At the HISS level, C on Si's site near the interface of nitrided SiO2 on the polar faces of 4H-SiC (1.1 Å into the 4H-SiC from interface 2, the C face, (000-1), of 4H-SiC against nitrided SiO2, at a site bonded to 2 C + 2 N) (remark: one site in one model; one charge is only metastable; its depth differs with its charge; the same calculation in HSE06 missed its lab check) shows a -2/-4 CTL referenced to the 4H-SiC VBM of 4.40 eV and a -3/-4 CTL referenced to the 4H-SiC VBM of 4.37 eV.